Computed values

1. MgS3Zn2(010) surface in No. 9, 17.2 Å film: HSE06@PBE ionization potential 6.8 eV
2. ordered Ga0.5Al0.5Bi in No. 1, point defect As_Bi (site 6 of 6), 1 in 12: DFT (PBE) lattice constant a 4.506 Å, lattice constant b 7.403 Å, lattice constant c 11.90 Å, mean distance from the doped site to its 4 nearest neighbours 2.565 Å, change in volume per atom -2.873 %
3. Sc2GeHfO7 in Cm, (010) surface, 13.2 Å film: DFT (PBEsol) surface energy 1.2 J/m2
4. ordered In0.25Ga0.25Al0.5P(010) surface in No. 8, 3.9 Å film: DFT (PBEsol) electron affinity 3.8 eV
5. ordered HfGe0.5Si0.5O4 in No. 82: MACE-MPA-0+D3(BJ) (machine-learned potential) elastic constant C44 82.91 GPa, highest zone-centre vibration of the computed cell 820.4 cm⁻¹, Poisson's ratio (Hill average) 0.310, longitudinal speed of sound in a polycrystal 6.781 km/s, transverse speed of sound in a polycrystal 3.561 km/s, elastic Debye temperature 548.5 K
6. tetrataenite (FeNi), (110) surface, 5.2 Å film: DFT (PBE) (remark: doubtful) spin polarisation near the Fermi level -63.98 %
7. B6NP5 in No. 157: DFT (PBE) electron effective mass 0.34 m_e
8. SnSi2O6 in C2, neutral Sn vacancy, 36-atom cell: PW91 net spin moment of the cell 4 μB, largest spin moment on one atom 0.483 μB
9. MgZnSi2O6 in R3: AM05 (remark: doubtful) hole mass (harmonic mean over directions) 2.381 m_e
10. BeCoGeNi(110) surface in No. 216, 5.8 Å film: DFT (PBEsol) magnetic moment 0.0 μB/atom
11. ordered In0.25Al0.75Sb in No. 25, point defect Va_Sb (q = 0) (next to 4 Al), 32-atom cell: DFT (PBE) mean outward shift of the defect site's first shell of neighbours -0.273 Å, largest shift of a host atom 0.338 Å
12. AgCrSeTe(11-20) surface in No. 160, 6.5 Å film: DFT (PBEsol) ionization potential 5.1 eV